1. α-cristobalite SiO$_{2}$(101) surface with 4.9 single silanol groups per nm², band of the wag of CH2 bonded to two C (one mode per cell) at the reacting site after the step O-H* + Si(nPr)(OMe)3 → O-Si(nPr)(OMe)2* + MeOH, 1.6 nm² cell: r2SCAN+rVV10 (remark: such values missed their lab check in r2SCAN+rVV10; the product may have lower forms) harmonic wavenumber 1359 cm-1
2. c-elemental silicon, pair made of a Cl interstitial and substitutional S ($\mathrm{Cl_{i}}$–$\mathrm{S_{Si}}$), charge +1, Cs symmetry, local vibrational mode: the only one, mainly a stretch of Si-Cl: RPBE at r2SCAN's lattice harmonic wavenumber (64-site cell, one k-point) 531 cm-1